Calculated properties

- Nb3AuSn (#11): r²SCAN electrons per atom (filled shells, Nb 4d) 4.3, band centre from the Fermi level (filled shells, Nb 4d) -1.94 eV, electrons per atom (filled shells, Au 5d) 9.5, band centre from the Fermi level (filled shells, Au 5d) -5.11 eV, electrons per atom (filled shells, Sn 5s) 1.3, band centre from the Fermi level (filled shells, Sn 5s) -8.15 eV
- α-ZrNI (Pmmn): r2SCAN+rVV10 electrons per atom (filled shells, Zr 4d) 2.1, band centre from the valence band top (filled shells, Zr 4d) -3.24 eV, electrons per atom (filled shells, N 2p) 4.1, band centre from the valence band top (filled shells, N 2p) -2.90 eV, electrons per atom (filled shells, I 5p) 5.3, band centre from the valence band top (filled shells, I 5p) -1.88 eV
- La3YPt4 (#2): r²SCAN electrons per atom (filled shells, La 5d) 2.1, band centre from the Fermi level (filled shells, La 5d) -2.77 eV, electrons per atom (filled shells, La 4f) 0.2, band centre from the Fermi level (filled shells, La 4f) -2.54 eV, electrons per atom (filled shells, Y 4d) 1.8, band centre from the Fermi level (filled shells, Y 4d) -2.68 eV
- Ca2LaNi6Zn9 (#191): r²SCAN electrons per atom (filled shells, La 5d) 2.9, band centre from the Fermi level (filled shells, La 5d) -3.12 eV, electrons per atom (filled shells, La 4f) 0.3, band centre from the Fermi level (filled shells, La 4f) -2.04 eV, electrons per atom (filled shells, Ni 3d) 9.0, band centre from the Fermi level (filled shells, Ni 3d) -1.92 eV
- LaRhPdSn (#187): r²SCAN electrons per atom (filled shells, La 5d) 2.0, band centre from the Fermi level (filled shells, La 5d) -2.49 eV, electrons per atom (filled shells, La 4f) 0.2, band centre from the Fermi level (filled shells, La 4f) -2.02 eV, electrons per atom (filled shells, Rh 4d) 8.4, band centre from the Fermi level (filled shells, Rh 4d) -2.19 eV
- Ba2CoUO6 (#225): r2SCAN+U electrons per atom (filled shells, U 5f) 2.5, band centre from the valence band top (filled shells, U 5f) -2.52 eV, electrons per atom (filled shells, O 2p) 4.9, band centre from the valence band top (filled shells, O 2p) -2.67 eV
- Gd2ZrO5 (#63): r²SCAN electrons per atom (filled shells, Gd 5d) 1.2, band centre from the valence band top (filled shells, Gd 5d) -2.24 eV, electrons per atom (filled shells, Gd 4f) 7.1, band centre from the valence band top (filled shells, Gd 4f) -1.86 eV, electrons per atom (filled shells, Zr 4d) 1.7, band centre from the valence band top (filled shells, Zr 4d) -2.69 eV
- C2H6AlCl3Te (#57): r2SCAN+rVV10 electrons per atom (filled shells, Al 3p) 1.5, electrons per atom (filled shells, C 2p) 3.5, band centre from the valence band top (filled shells, C 2p) -4.00 eV, electrons per atom (filled shells, H 1s) 0.7, band centre from the valence band top (filled shells, H 1s) -5.51 eV, electrons per atom (filled shells, Te 5s) 1.7
- HfMo3Fe8 (#156): r²SCAN electrons per atom (filled shells, Hf 5d) 3.2, band centre from the Fermi level (filled shells, Hf 5d) -2.34 eV, electrons per atom (filled shells, Mo 4d) 5.4, band centre from the Fermi level (filled shells, Mo 4d) -2.15 eV, electrons per atom (filled shells, Fe 3d) 6.7, band centre from the Fermi level (filled shells, Fe 3d) -2.62 eV
- C18H17BrOTi (#2): r2SCAN+rVV10 electrons per atom (filled shells, Ti 3d) 2.5, band centre from the valence band top (filled shells, Ti 3d) -1.25 eV, electrons per atom (filled shells, H 1s) 0.7, band centre from the valence band top (filled shells, H 1s) -6.03 eV, electrons per atom (filled shells, C 2p) 2.8, band centre from the valence band top (filled shells, C 2p) -4.77 eV
- Fe5Co2Ni3 (C2/m): r²SCAN electrons per atom (filled shells, Fe 3d) 6.7, band centre from the Fermi level (filled shells, Fe 3d) -3.38 eV, electrons per atom (filled shells, Co 3d) 7.8, band centre from the Fermi level (filled shells, Co 3d) -2.82 eV, electrons per atom (filled shells, Ni 3d) 8.8, band centre from the Fermi level (filled shells, Ni 3d) -2.72 eV
- Cs2LiNd(BO3)2 (Pbcm): r²SCAN electrons per atom (filled shells, O 2p) 5.0, band centre from the valence band top (filled shells, O 2p) -2.03 eV